Calculated properties

S grain-boundary diffusion in fcc Rh along the Σ5 (310)[001] symmetric tilt boundary was studied in r2SCAN (remark: this method missed its lab check), where its segregation energy referenced to the solute's lowest-energy site in bulk Rh (negative values favor segregation) equals -1.83 eV.
Ir(cod)(Cp)* + O* → Ir(cyclo[CCH2CH2CHCHCH2CH2CH])(Cp)* + OH* on Ir(211) (cod: 1,5-cyclooctadiene) was studied in harmonic transition-state theory on r²SCAN+rVV10//rev-vdW-DF2 (remark: the same calculation in rev-vdW-DF2 missed its lab check on barriers; the barrier may be far too high, as the path may not begin at the reactant's lowest pose), where its log10 of the site-normalized backward rate constant in s⁻¹ at unit coverages, 300 °C equals -20.3.
the cleavage of the Ga–As bond by aqueous OH⁻ in the Ga(OH)2(H2O)-AsH2 cluster model of GaAs (no extra explicit waters, [etchant] = 1 mol/L, by hydrolysis) was studied in DLPNO-CCSD(T)/CBS//B3LYP-D4 plus ωB97M-V/SMD solvation (remark: this method missed its lab check; includes the metal's uptake of water; the metal may hold too few waters; with so few waters the separated reactants lie too high, so the etchant seems too reactive), where its free energy of TS1 (forming Ga-O, breaking Ga-As) relative to isolated reactants at 25 °C equals 4.8 kJ/mol.
Within r²SCAN+rVV10//rev-vdW-DF2, atomic iodine adsorbed on ruthenium (0001) with C2H5 preadsorbed at 5.9 per nm² (A = 1.02 nm²) (remark: the same calculation in rev-vdW-DF2 missed its lab check on clean surfaces) is found to have an adsorption energy, with more negative values meaning stronger binding of -3.02 eV and a change in adsorption energy relative to the clean surface (positive = weaker binding) of 0.88 eV.
Within LAK on r²SCAN geometries, a Ga atom (bonded to 5 O; to 4 O without the defect; 3.78 Å from the defect) at an O vacancy (charge 0; the missing O was bonded to 3 In and 1 Ga; nearest metals In at 1.5 Å, In at 2.4 Å, Ga at 2.5 Å, In at 2.6 Å and In at 2.8 Å) in amorphous In-Ga-O with In:Ga = 3:1 (remark: such values missed their lab check; a learned potential made the glass; it may ionize in a larger cell; includes a lasting rearrangement of the glass) is found to have a ⁷¹Ga QCC (C_Q) of 21.4 MHz.
an adlayer of NH3 on the Al termination of NiAl(100) (A = 1.0 nm²) was studied in RPBE//rev-vdW-DF2 (remark: not checked against measurements), where its coverage-averaged adsorption energy at 7.0/nm², per adsorbate, negative when stable equals -0.39 eV and its coverage-averaged adsorption energy at 8.0/nm², per adsorbate, negative when stable equals -0.26 eV.
Within PBEsol (partly with r²SCAN force constants) + T-matrix and Boltzmann transport, Mn on C's site in 4H-SiC (P63mc) (4H polytype, quasi-cubic (k) C site, charge +1, 2 unpaired electrons, Mn relaxed off the site, like an interstitial beside a vacancy, no free-carrier scattering, 1e20 defects/cm³, averaged over directions) (remark: the same calculation in r2SCAN missed its lab check on dopants that give free carriers; the defect's scattering is probably a little low; leaves out scattering by the defect's spin or reorientation; from a small supercell, whose images affect the defect strongly) is found to have a lattice thermal conductivity reduction at room temperature of 67 % and an increase in thermal resistivity at room temperature of 4.7 m K/kW.
the gas-phase dissociative ionization e⁻ + Mg(NH2)(NHtBu) → Mg(NH2)⁺ + NHtBu + 2 e⁻ was studied in PBE0-D3(BJ)//ωB97X-D3(BJ) (remark: not checked against measurements), where its 0 K thermochemical threshold energy equals 10.32 eV.
Within PBEsol on r²SCAN+rVV10 geometries, a polar o-phase (Pca21) HfO2 (100) film with 6 layers of metal ions and vacuum on both sides (clean 1×2 slab, polar direction c, 1 V_O and 2 substitutional Lu on Hf sites per 51 Å² cell, dopants in cation layer 1 (surface)) (remark: the same calculation in r2SCAN+rVV10 missed its lab check; the doped film is only metastable; the doped film is only metastable with the dopants in the middle; includes a rearrangement of a face with the dopants in the middle) is found to have a segregation energy of lutetium relative to the middle of the film, negative if favourable of -0.400 eV per Lu.
Within RPBE//r²SCAN+rVV10, the etch step (*O)3SiBr + HF(g) → (*O)2SiBrF + *OH (HF breaking the Si-O back bond) on α-cristobalite SiO2(101) with 4.9 single silanols per nm² (1.63 nm² cell) (remark: r2SCAN+rVV10 missed its lab check on barriers) is found to have a reverse activation energy of 0.06 eV.
tetragonal W5Si3 (pentatungsten trisilicide) (#140) (W5Si3 structure, under uniaxial tensile stress along [001]) was studied in PBEsol (remark: not checked against measurements; in r2SCAN an instability sets in before the peak), where its nominal tensile strain at the stress maximum equals 37.5 %.
The etch step (*GeH)(*Si)2SiH + Cl2(g) → (*GeH)(*Si)SiHCl + *SiCl (Cl2 breaking the Si-Si back bond) on (2×1) Si0.5Ge0.5(100) with one hydrogen atom chemisorbed on each atom of the surface dimers (1.22 nm² surface cell, reaction at Si breaking its 2.36 Å bond, initial-state bond distances 1.49 Å (H), 2.35 Å (Si), 2.36 Å (Si) and 2.46 Å (Ge)) was studied in HSE06-D3(BJ)//r²SCAN+rVV10 (remark: its k-points omit Γ, so the gap may be too wide; one random arrangement of the alloy), where its computed electronic gap of the starting thin slab model, counting surface states equals 2.07 eV, its slab valence band maximum (VBM) including surface states, relative to vacuum, before reaction equals -5.26 eV, its vacuum-aligned LUMO level of the starting slab equals -3.19 eV, its computed electronic gap of the thin product slab (surface states included, no gas-phase products present) equals 2.13 eV, its vacuum-aligned highest occupied level of the product slab, free of gaseous products equals -5.59 eV and its slab LUMO energy vs. vacuum after reaction, with any gas-phase product removed equals -3.47 eV.
Within PBEsol, polar orthorhombic (Pca21) HfO2 with In on 6.25% of the cation sites and compensating vacancies on 1.56% of the O sites (clamped to the polar phase's (001) plane at -2% biaxial strain, in its own lowest orientation, one quasi-random Hf30In2O63 cell) (remark: not checked against measurements) is found to have a computed band gap (counting any defect levels) of 3.51 eV.
Within HSE06, a S–H defect pair (S_As–H_i) in GaAs (gallium(III) arsenide) (N↑ − N↓ equivalent to 0 μB at q = +2 and 1 μB at q = +1, higher-lying local minimum at q = +2) (remark: one charge is never the lowest (negative U); the pair isn't bound at some charges; such values missed their lab check) is found to have an emission FWHM at 0 K for electron capture in charge state +2 of 0.15 eV.
Co migration by the vacancy mechanism in PtAl2 (Fm-3m) (on Al's site, paired with a vacancy of Al) was studied in r2SCAN, where its net atomic charge of Co from Bader analysis, lowest-energy state equals -0.44 e, its magnetic moment of the cobalt atom in the minimum-energy configuration equals 1.30 μB, its relaxation volume Ω_rel of the lowest-energy state equals -13.2 Å3, its shortest Co–Al interatomic distance in the most stable configuration equals 2.52 Å and its shortest Co–Pt interatomic distance in the most stable configuration equals 2.90 Å.
A C atom (bonded to H, N and 2 C; one of 2 alike) of intact adsorbed SiH3(NiPr2) on bare monoclinic HfO2(-111) (coverage 0.76 per nm²) was studied in r²SCAN on r²SCAN+rVV10 geometries (remark: at best metastable, as a reacted form is lower), where its Bader charge on C in the ground state equals 0.38 e, its Bader atomic charge q(C) in the core-hole final state, hole charge counted equals -0.71 e, its screening electrons gained by the adsorbate with the core hole (Bader count, which overstates charge transfer) equals 0.15 and its full span of initial-state C 1s XPS shifts within the set of like atoms (highest − lowest) equals 0.11 eV.